Simulation summary

Formula & Space group & Functional & Energy of formation [eV per atom] & experimental value \\
\hline
Sr$_2$IrPtSi$_2$ & P$\bar{4}$m2, tetragonal & GGA-PBEsol & -0.8 & - \\
ZrCrSb & Pnma, orthorhombic & GGA-PBEsol & -0.3 & - \\
gupeiite (triiron silicide) & - & HSE & -0.1 & formation enthalpy = -93.8 kJ/mol, or -0.243 eV/atom (298 K) \\
LiCrSe$_2$ & P$\bar{3}$m1, trigonal & TPSS & -0.9 & - \\